Computed values

Crystal; Space group; Functional; Result
MgAu3Ga; Pmmn; DFT-r2SCAN; V/N 18 Å³/atom
Li2CrO2F; P-3m1; r²SCAN+U; effective mass of holes in the a–b plane 4.7 mₑ
CrW₃(PO₄)₆; P1, No. 1; r²SCAN+U; "mean atoms-in-molecules (AIM) charge on Cr 2.06 e; mean atoms-in-molecules (AIM) charge on W 3.06 e; mean atoms-in-molecules (AIM) charge on P 3.92 e; mean atoms-in-molecules (AIM) charge on O -1.45 e"
La₂TiPd₄Sb₃; P4̄m2, No. 115; DFT-r2SCAN; "number of 5d electrons per lanthanum atom in filled states 2.2; lanthanum 5d band centre (filled states only, Fermi level at zero) -2.32 eV; number of 4f electrons per lanthanum atom in filled states 0.2; lanthanum 4f band centre (filled states only, Fermi level at zero) -1.74 eV; number of 3d electrons per titanium atom in filled states 2.7; titanium 3d band centre (filled states only, Fermi level at zero) -1.83 eV"
C₂₂H₃₂MnN₁₂O₁₀; P1̄, No. 2; r²SCAN+rVV10; "electric field gradient (EFG) Vzz at manganese nuclei -1.70 ×10²¹ V/m²; Mn quadrupolar asymmetry parameter ηQ 0.72; magnitude of e²qQ/h at the Mn site 13.6 MHz; highest-frequency Mn NQR line 3.77 MHz"
ScMg₂Zr; P4/mmm, No. 123; DFT-r2SCAN; "mean atoms-in-molecules (AIM) charge on Sc 0.96 e; mean atoms-in-molecules (AIM) charge on Zr -2.12 e"
K2LiPSe4; Fddd; r²SCAN+rVV10; "energy above the convex hull 62 meV atom⁻¹; cohesive energy (E_coh) 3.17 eV per atom; volumetric mass density 3.09 g/cc"
ScIrPdGa; I4̄m2, No. 119; DFT-r2SCAN; "electric field gradient (EFG) Vzz at scandium nuclei -0.80 ×10²¹ V/m²; Sc quadrupolar asymmetry parameter ηQ 0.00; magnitude of e²qQ/h at the Sc site 4.26 MHz; highest-frequency Sc NQR line 0.912 MHz; electric field gradient (EFG) Vzz at palladium nuclei 4.16 ×10²¹ V/m²; Pd quadrupolar asymmetry parameter ηQ 0.00"
CeCoSb2; P4/nmm; DFT-r2SCAN; "unscreened free-electron (Drude) plasma energy 3.52 eV; smallest eigenvalue of the unscreened plasma frequency tensor 1.46 eV; lowest volume plasmon energy Ep 15.60 eV; −ε1/ε2 at 633 nm 0.26; solar absorptance of an opaque sample 44 %; daylight transmission at 10 nm thickness 34 %"
Ce2PtGa; Amm2; DFT-r2SCAN; "bare plasma frequency ωpl 2.09 eV; root-mean-square Fermi velocity 1.89 ×10⁵ m/s; λ × ρ0 23.7 ×10⁻¹⁶ Ω m²; minimum plasma frequency 1.77 eV; largest principal value of ωp 2.29 eV; product of resistivity and electron mean free path along the most favourable axis 20.3 ×10⁻¹⁶ Ω m²"
RbK₂GaAs₂; Ibam, No. 72; r²SCAN+rVV10; formation energy -0.6 eV per atom
Ba₂CuFe₂F₁₄; P1̄, No. 2; r²SCAN+U; "number of 5p electrons per barium atom in filled states 6.0; occupied Ba 5p band centre relative to the VBM -9.54 eV; number of 3d electrons per copper atom in filled states 8.8; occupied Cu 3d band centre relative to the VBM -4.44 eV; number of 3d electrons per iron atom in filled states 5.5; occupied Fe 3d band centre relative to the VBM -5.66 eV"
TlAg₂VS₄; I4̄2m, No. 121; DFT-r2SCAN; "density of states effective mass for electrons 0.69 mₑ; effective density of states in the conduction band at 300 K 1.4e+19 cm^-3; energy separation between the two lowest conduction bands 1.16 eV; valence-band hole effective mass 0.38 mₑ; DOS effective mass m*_DOS (holes) 0.93 mₑ; effective density of states for holes at T = 300 K 2.3e+19 cm^-3"
C₁₉H₁₈O; C2, No. 5; r²SCAN+rVV10 shifted to the HSE06 gap; "direct-transition absorption onset at α = 1 × 10⁴ cm⁻¹ 3.49 eV; calculated onset energy in excess of the band gap Eg 0.00 eV; direct-transition absorption onset at α = 10 × 10⁴ cm⁻¹ 3.53 eV; direct contribution to the absorption coefficient at 589 nm 0.00 per μm; ideal solar conversion efficiency of a 0.5 micron thick PV cell without phonon-assisted absorption 1.3 %"
CaCu₃Ga₄; P4/mmm, No. 123; DFT-r2SCAN; ρ × λ (worst axis) 17.6 ×10⁻¹⁶ Ω m²
Y₄Au₃Ga; Pmm2, No. 25; DFT-r2SCAN; "perceptual lightness L* 80; a* -3; b* coordinate in CIELAB colour space 12; chroma in the CIE L*a*b* colour space 12"
MgTiRhZn; F-43m; DFT-r2SCAN; "volume-normalized absorption cross section of a small nanosphere in water (400–700 nm) 16 μm²/μm³; volume-normalized absorption cross section of a small nanosphere in water (700–1350 nm) 4.4 μm²/μm³"
K₃LiV₂Cl₉; C2/m, No. 12; r²SCAN+U; net spin moment 0.0 μ_B/atom
Sr₄YMg₅; P4/mmm, No. 123; DFT-r2SCAN; "average QTAIM atomic volume of Sr 25.4 Å^3; average QTAIM atomic volume of Y 26.8 Å^3; average QTAIM atomic volume of Mg 43.9 Å^3"
Ti₄C₂Se; Cmcm, No. 63; DFT-r2SCAN; density of states at the Fermi level 0.59 per eV per atom
PuAuBi₂; P4/nmm, No. 129; r²SCAN+rVV10; "interband part of Im ε(ω) at a photon energy of 0.5 eV 82; interband part of Im ε(ω) at a photon energy of 0.75 eV 59; interband part of Im ε(ω) at a photon energy of 1 eV 40; interband part of Im ε(ω) at a photon energy of 1.25 eV 35; interband part of Im ε(ω) at a photon energy of 1.5 eV 25; interband part of Im ε(ω) at a photon energy of 2 eV 25"
SrNi₂Al; P6₃/mmc, No. 194; DFT-r2SCAN; "volume-normalized absorption cross section of a small nanosphere in water (400–700 nm) 24 μm²/μm³; volume-normalized absorption cross section of a small nanosphere in water (700–1350 nm) 6.9 μm²/μm³"
Pd₃Cu₂Au₃; Pmmm, No. 47; DFT-r2SCAN; average interband ε₂ between 800 and 2500 nm 24
Y3Cu2In3; P-62m; DFT-r2SCAN; "interband part of Im ε(ω) at a photon energy of 3 eV 13; interband part of Im ε(ω) at a photon energy of 5 eV 5.2"